Q: What does r2SCAN give for interstitial H in amorphous InGaZnO4 of low density (5.24 g/cm³) (168-atom sample no. 2) (remark: a learned potential made the glass; the activation energy is too high, to judge by measurements)?
A: The long-range migration barrier from the deepest site (charge +1) is 1.14 eV.